Calculated properties

| formula | symmetry | system | theory | remark | result | experiment |
|---|---|---|---|---|---|---|
| MgCrAlO4 spinel | Imma, #74 | - | DFT (r2SCAN) | - | maximum phonon frequency at Γ (simulation cell) 747.4 1/cm; highest spin magnetic moment among all atomic sites 2.475 μ_B | - |
| Nb2MoWSe8 | Pm | - | PET-MAD-S 1.6 (machine-learned potential) | doubtful: it includes the strain energy of another functional's geometry | E_f -0.82 eV atom⁻¹ | - |
| InGa2P3 | C2/m | (100) surface, 11.9 Å film | hybrid DFT (HSE06) | - | avg. NN distance rNN 2.342 Å; height difference between the highest and lowest nuclei in the film 10.97 Å; shortest interatomic distance d_min 2.197 Å | - |
| Ga6Te5Se | Cm, #8 | atomically thin sheet, N = 2 layers | HSEsol | doubtful | valence band maximum below the vacuum level 5.36 eV | - |
| Ti5GeSb2 | I4/mcm, #140 | (101) facet, slab thickness = 4.6 Å | hybrid DFT (HSE06) | doubtful: it includes the strain energy of another functional's geometry | surface energy γ 1.45 J/m^2 | - |
| MgCdZnSe3 | P3m1, #156 | - | optPBE-vdW | - | calculated largest spacing between adjacent energy levels near the Fermi level 1.041 eV; calculated electronic gap between occupied and empty levels 1.041 eV | - |
| GeSi5 | R3, #146 | V_Ge[0] (site 1 of 2), 48-atom host supercell | DFT-PBEsol | doubtful | net μ_spin per cell 0.217 μ_B; highest spin magnetic moment among all atomic sites 0.018 μ_B | - |
| stannite-type Cu2ZnGeTe4 | - | - | hybrid DFT (HSE06) | doubtful | calculated largest spacing between adjacent energy levels near the Fermi level 0.356 eV; calculated electronic gap between occupied and empty levels 0.356 eV | - |
| full-Heusler Co2FeAl | - | Ga_Al, 1 in every 8 substituted | SevenNet-l3i5 (machine-learned potential) | - | ΔE_sub 0.60 eV | - |
| KNa2YCl6 | R3 | Te substituting for Cl (site 1 of 2), 1 in 18 | DFT (r2SCAN) | - | net μ_spin per cell 1 μ_B; highest spin magnetic moment among all atomic sites 0.640 μ_B | - |
| ZrPtSe2Te2 | P3m1 | neutral Zr vacancy (next to 3 Se and 3 Te), 36-atom cell, from the pure elements | DFT (r2SCAN) | doubtful: it includes the strain energy of another functional's geometry | defect formation enthalpy ΔHf 5.29 eV | - |
| Rh2O3(II)-type Fe2O3 | - | - | DFT (r2SCAN) | - | lattice parameter a 7.468 Å; cell parameter along the b axis 5.104 Å; length of lattice vector c 5.257 Å; crystallographic density Dx 5.293 g/cm3; avg. NN distance rNN 1.979 Å; shortest interatomic distance d_min 1.978 Å | Fe2O3 (hexagonal, R-3c): density 5.24 g/cm³ |
| SrAu2SnS4 | I222 | (010) surface, 15.2 Å film | PBEsol+D3 | - | valence band maximum below the vacuum level 5.36 eV | - |
| ScHf2Si2 | P4/mbm, #127 | (100) facet, slab thickness = 14.0 Å | TM | - | average DOS within approximately ±0.2 eV of the Fermi level 1.085 states/eV per atom | - |
| layered LiNbO2 | - | - | EV93 | - | calculated largest spacing between adjacent energy levels near the Fermi level 1.716 eV; calculated electronic gap between occupied and empty levels 1.716 eV | - |
| Co3Pt | I4/mmm, #139 | V_Co[0] (site 3 of 3), 32-atom host supercell | hybrid DFT (HSE06) | doubtful: the cells may be in different spin or electronic states, so their differences needn't come from the stated change | average DOS within approximately ±0.4 eV of the Fermi level 0.274 states/eV per atom; spin polarization near EF -30.70 %; net μ_spin per cell 50.14 μ_B; highest spin magnetic moment among all atomic sites 2.293 μ_B | - |
| Al2PAs | P-4m2 | neutral P vacancy, 32-atom cell | DFT (r2SCAN) | - | net μ_spin per cell 0.999 μ_B; highest spin magnetic moment among all atomic sites 0.047 μ_B | - |
| SrCaCo4GaB3 | C2, #5 | - | DFT-PBEsol | - | cell volume per atom 13.5 Å3/atom | - |
| Ti3Pt2PdZn2Al | Amm2, #38 | - | DFT (LDA) | - | calculated E_gap 0.00 eV | - |
| LaGaAl3 | I4mm, #107 | - | BEEF-vdW | doubtful: it includes the strain energy of another functional's geometry | E_f -0.42 eV atom⁻¹ | - |
| PtPd3Bi8 | R-3, #148 | - | r²SCAN+SOC | doubtful: it includes the strain energy of another functional's geometry | E_f -0.16 eV atom⁻¹ | - |
| La3Pt2NiZnSn2 | Amm2 | (010) surface, 12.9 Å film | vdW-DF2 | - | electron work function 3.18 eV | - |
| Y2Pd6B | P4/mmm, #123 | - | hybrid DFT (HSE06) | - | average DOS within approximately ±0.4 eV of the Fermi level 0.291 states/eV per atom | - |
| zinc-blende GaP | F-43m, #216 | W_Ga, 1 in every 16 substituted | hybrid DFT (HSE06) | doubtful: it includes the strain energy of another functional's geometry | ΔE_sub 3.48 eV | - |